Task: estimate the r2SCAN+D4 result for WTe2 in P63mc.
Answer: formation energy -0.1 eV atom⁻¹
Experimentally, WTe2 (Pmn21) has a formation enthalpy of -38 kJ/mol, or -0.131 eV/atom (single crystal, 298.15 K, fluorine combustion calorimetry).

Task: estimate the r²SCAN result for cubic MnNiSb in F-43m.
Answer: crystallographic density D_x 7.01 g/cm^3, ΔE vs. competing phases 414 meV per atom, crystal binding energy relative to isolated atoms 3.44 eV atom⁻¹ and electronic DOS g(E_F) 0.42 per eV per atom
Experiment gives it a density of 7530 kg/m³ (C1_b half-Heusler).

Task: estimate the HSE06 result for trigonal Mg2ZnN2 in P3m1.
Answer: calculated energy gap 1.8 eV

Q: What does r²SCAN give for orthorhombic La3NS3 in Pnma?
A: The average volume per atom is 24 Å3/atom.

Task: estimate the r2SCAN+rVV10 result for K4PdP2I2 in Cmcm.
Answer: net magnetization 0.0 μB/atom

Q: What does PBE give for tetragonal RhUTe in I4/mmm?
A: The average volume per atom is 23 Å3/atom.

Task: estimate the PBE result for tetragonal Ti5Os3Cu4 in P4/mmm.
Answer: formation energy -0.4 eV atom⁻¹

Q: What does r²SCAN give for rhombohedral Ca3Ag2Al7 in R-3m?
A: The formation energy is -0.3 eV atom⁻¹.

Task: estimate the a study of an altermagnet's splitting in HSE06 (with r2SCAN's k-mesh correction) result for tetragonal NaMn2SbTe in I41md (remark: from a coarse k-mesh).
Answer: mean AM spin splitting at the HSE06 level 0.228 eV

Task: estimate the HSE06 result for K2NiP2 in Cmcm.
Answer: calculated E_g^dir 1.87 eV

Task: estimate the r²SCAN result for triclinic LiClO4·H2O in P1.
Answer: crystallographic density D_x 2.30 g/cm^3, ΔE vs. competing phases 70 meV per atom and crystal binding energy relative to isolated atoms 3.18 eV atom⁻¹

Q: What does r2SCAN+rVV10 give for PbBi2HgTe5 in R3m?
A: The formation energy is -0.3 eV atom⁻¹.

Task: estimate the r²SCAN result for double perovskite LiBa2IO6.
Answer: energy required to liberate one O2 molecule 2.75 eV per molecule and first-stage gravimetric O2 release capacity 12.7 %

Q: What does r²SCAN give for tetragonal KReO2F4 in P-421m?
A: The high-frequency dielectric constant ε_∞ (r2SCAN) is 2.16.

Task: estimate the r²SCAN result for tetragonal Zr6Pd2Pt in I4/mcm.
Answer: average volume per atom 20 Å3/atom

Q: What does r2SCAN+rVV10 give for orthorhombic Hg6B8O15 in Cmcm?
A: The crystallographic density D_x is 7.03 g/cm^3, the ΔE vs. competing phases is 25 meV per atom and the crystal binding energy relative to isolated atoms is 5.24 eV atom⁻¹.

Task: estimate the r2SCAN+U result for KCu2MoF6 in P312.
Answer: max. atomic moment 1.74 μ_B, saturation magnetic polarisation J_s 0.00 T and E(lowest non-FM order) − E(FM) -6 meV per magnetic atom

Task: estimate the PBE result for trigonal Li3NdSb2 in P-3m1.
Answer: average volume per atom 22 Å3/atom

Q: What does PBE give for trigonal SnS2 in P-3m1?
A: The net magnetization is 0.0 μB/atom.

Task: estimate the PBE result for monoclinic PbSeO3 in P21/c.
Answer: formation energy -1.0 eV atom⁻¹
In experiments on PbSeO3 (monoclinic, P21/m), the formation enthalpy is -537.6 kJ/mol, or -1.114 eV/atom (298 K).

Task: estimate the r²SCAN result for orthorhombic Cs2LiAs in Cmcm.
Answer: formation energy -0.6 eV atom⁻¹

Q: What does r²SCAN give for hexagonal RbLuF4 in P-6?
A: The calculated energy gap is 7.4 eV.

Task: estimate the r²SCAN result for monoclinic MnFeAs2 in C2/m.
Answer: max. atomic moment 3.63 μ_B, saturation magnetic polarisation J_s 1.04 T, absolute value of the spin polarization at E_F 22 % and E(lowest non-FM order) − E(FM) 9 meV per magnetic atom

Q: What does r2SCAN+D4 give for MoO(OH)2 in Cc?
A: The net magnetization is 0.0 μB/atom.

Q: What does r2SCAN+D4 give for NbO2 in P21/c?
A: The calculated energy gap is 0.4 eV.
In experiments on NbO2 (I41/a), the band gap is 0.88 eV.

Task: estimate the r2SCAN+rVV10 result for orthorhombic LiZnSbO4 in Imma.
Answer: net magnetization 0.0 μB/atom

Q: What does r2SCAN+U, with Eu²⁺ and U = 5 eV give for tetragonal EuB2S4 in I422?
A: The energy position of the first unoccupied 4f state from r²SCAN+U is 10.3 eV and the energy position of the topmost occupied 4f state from r²SCAN+U is -0.3 eV.

Task: estimate the r2SCAN+rVV10 result for tetragonal Li2TiGeO5 in P4/nmm.
Answer: formation energy -2.6 eV atom⁻¹

Q: What does PBE give for monoclinic CeOsZn11 in C2/m?
A: The formation energy is -0.1 eV atom⁻¹.

Q: What does PBE give for cubic Mn4W3O13 in P-43m?
A: The max. atomic moment is 3.84 μ_B, the saturation magnetic polarisation J_s is 0.00 T and the E(lowest non-FM order) − E(FM) is -49 meV per magnetic atom.

Task: estimate the r²SCAN result for V5Sn2Si in I4/mcm.
Answer: crystallographic density D_x 6.79 g/cm^3, crystal binding energy relative to isolated atoms 4.56 eV atom⁻¹ and electronic DOS g(E_F) 0.48 per eV per atom

Task: estimate the r²SCAN result for tetragonal Ca2MnSb2 in P42/mcm.
Answer: average volume per atom 29 Å3/atom